Calculated properties

Formula  Symmetry  Case  Theory  Average DOS within approximately ±0.4 eV of the Fermi level [states/eV per atom]
TiIrGe  P-62c, no. 190  neutral germanium-on-iridium antisite (GeIr) (10-fold site), supercell size: 36 atoms  optB86b-vdW  0.521
Hf2PtAl2  P4/mbm  Ga substituting for Al, 1 in 16  optB88-vdW  0.409
NbRhNi  Amm2  Ti substituting for Nb (next to 2 Nb, 4 Ni and 6 Rh), 25% Ti  optPBE-vdW  0.742
Mg2Sc2Au2AgZn  P-4m2, no. 115  neutral scandium-on-silver antisite (ScAg), supercell size: 32 atoms  HSE06 hybrid DFT  0.432
Hf6CN  P-31c, no. 163  hafnium-site lead (PbHf), site fraction 1/24  HSE06 hybrid DFT  0.451
TiCoNi2Al4  P4/mmm, no. 123  titanium-site niobium (NbTi), site fraction 1/4  MS0  0.524
ordered Sn0.5Ge0.25Si0.25  P-6m2, no. 187  neutral interstitial lithium (Li_{i}), supercell size: 32 atoms  r2SCAN meta-GGA  0.196
NiPdAuZn3  I4/mmm  -  SG4  0.325